Calculated properties

When a sheet of Sb2SeTe2 (-0.5% biaxial strain in its plane) is calculated with DFT-PBE, the total energy per atom referenced to zero strain is 0.405 meV/atom and the mean in-plane 2D stress (positive = tensile) is -0.401 N/m.

We ran rev-vdW-DF2 on fluorite MgF2 (Fm-3m) and found that its effective mass of electrons is 0.50 m_0.

We ran DFT-PBE on a sheet of MnLa₂Se₂Te₂ and found that its magnetization M is 0.7 μ_B/atom.

We ran DFT-PBEsol on rhombohedral InGa₂AlO₆ (R3) and found that its directionally averaged hole effective mass (harmonic mean) is 1.651 m_0, its Hill shear modulus is 93.19 GPa, its E_VRH is 242.3 GPa, its elastic tensor component C11 is 369.6 GPa and its elastic tensor component C12 is 163.4 GPa.

When GeSiC2 (P-4m2) is calculated with GLLB-SC, the directionally averaged hole effective mass (harmonic mean) is 0.417 m_0.

We ran SevenNet-0+D3(BJ) (machine-learned potential) on GaAlPSb (I212121) and found that its lowest zone-center optical phonon frequency (negative if imaginary) is 82.43 cm-1.

We ran DFT-PBE on monoclinic PtPdNi₂Ge₄ (Pm) ([001] axis strained uniaxially by -2%) and found that its unit cell dimension a is 5.641 Å, its lattice parameter b is 3.637 Å, its lattice constant c is 5.945 Å, its theoretical density is 9.661 g/cm3, its mean NN distance is 2.440 Å and its minimum distance from Ni to its nearest neighbors is 2.444 Å.

When K2Si4O9 (P-1) (-0.8% uniaxial strain along [100]) is calculated with DFT-PBEsol, the calculated minimum direct energy gap is 4.648 eV.

When orthorhombic Li₂Pt₅Zn₅ (Cmm2) is calculated with PET-MAD-S 1.6 (machine-learned potential), the Hill shear modulus is 45.79 GPa and the E_VRH is 120.3 GPa.

We ran B3LYP on CuAlSiSe4 (I-4) (-1.5% biaxial strain in the (001) plane) and found that its calculated minimum direct energy gap is 3.187 eV.

We ran MACE-MPA-0 (machine-learned potential) on rhombohedral AuLi₇O₄ (R3̄m) and found that its V/N is 13 Å³ per atom.

When hexagonal tantalum(III) nitride (P6₃/mmc) ((0001) plane strained biaxially by -4.5%, remaining dimensions unchanged) is calculated with optB88-vdW, the lowest zone-center optical phonon frequency (negative if imaginary) is 161.3 cm-1.

We ran DFT (r2SCAN) on orthorhombic Mn₃Pd (Pmm2) and found that its calculated band gap is 0.0 eV.

We ran DFT (LDA) on In2Ga3As5 (R3m) and found that its V/N is 24 Å³ per atom.

When tetragonal CaPbHf₂O₆ (P4/mmm) (keeping the SrPbHf₂O₆ lattice) is calculated with TPSS (remark: doubtful), the directionally averaged hole effective mass (harmonic mean) is 1.855 m_0.

When monoclinic WMoS₃Se (Cm) (under biaxial strain of +1.5% in the (100) plane) is calculated with DFT (LDA), the directionally averaged hole effective mass (harmonic mean) is 0.634 m_0.